DFT results

We ran r2SCAN on thallium tin magnesium telluride (Tl<sub>2</sub>SnMg<sub>2</sub>Te<sub>4</sub>) [C2/m] and found that its ρ is 5.891 g/cm3, its ⟨d<sub>NN</sub>⟩ is 2.988 Å, its lattice parameter a is 16.91 Å, its b-axis lattice constant is 4.538 Å, its unit-cell parameter c is 8.459 Å and its conventional unit cell angle β is 109.4 degrees.

We ran PBEsol on sodium titanium chromium selenide (Na<sub>2</sub>TiCrSe<sub>4</sub>) [P2/m] and found that its E<sub>f</sub> is -0.96 eV/atom.

We ran r2SCAN on rubidium calcium magnesium arsenide (Rb<sub>2</sub>CaMgAs<sub>2</sub>) [P-4m2] (on the lattice of Rb2CaMgSb2) (remark: without LO-TO splitting) and found that its highest Γ-point phonon frequency is 220 cm-1.

We ran v2-sregTM on yttrium aluminum nitride (Y<sub>3</sub>AlN) [Pm-3m] and found that its near-Fermi-level density of states (DOS, window half-width ≈ 0.4 eV) is 0.383 states/eV per atom.

When HgCd<sub>5</sub>S<sub>3</sub>Se<sub>3</sub> [P3m1] is calculated with PET-OMat-S+D3(BJ) (machine-learned potential), the E<sub>f</sub> is -0.53 eV/atom.

When strontium lithium hafnium selenide (Sr<sub>2</sub>Li<sub>2</sub>HfSe<sub>5</sub>) [C2/m] is calculated with PET-MAD-S 1.6 (machine-learned potential), the E<sub>f</sub> is -1.83 eV/atom.

When chromium tin oxide (CrSnO<sub>2</sub>) [P6<sub>3</sub>/mmc] is calculated with HSE06, the near-Fermi-level density of states (DOS, window half-width ≈ 0.2 eV) is 0.083 states/eV per atom, the spin polarization near the Fermi level is 0.44 % and the max. atomic spin moment m<sub>s</sub> is 2.661 μ_B.

We ran TM on strontium bismuth antimonide (Sr<sub>2</sub>BiSb<sub>2</sub>) [Immm] (on the lattice of Ba2BiSb2) and found that its calculated bandgap is 0.00 eV.

We ran HSE06 on tin oxide (SnO<sub>2</sub>) [Pbca] (+0.5% biaxial strain in the (001) plane) and found that its lowest ω<sub>opt</sub>(Γ) (< 0 if imaginary) is 65.74 cm-1.

When delafossite LaCuO2 [R-3m] is calculated with revPBE0, the calculated bandgap is 4.77 eV.

We ran r2SCAN on magnesium cadmium telluride (MgCdTe<sub>2</sub>) [P-4m2] (+1.2% biaxial strain in the (001) plane) and found that its E(ε) − E(0) is 1.084 meV per atom and its mean in-plane stress (negative in compression) is 0.452 GPa.

We ran r²SCAN+SOC on Ca<sub>2</sub>Cu<sub>3</sub> intermetallic [P-3m1] and found that its E<sub>f</sub> is -0.08 eV/atom.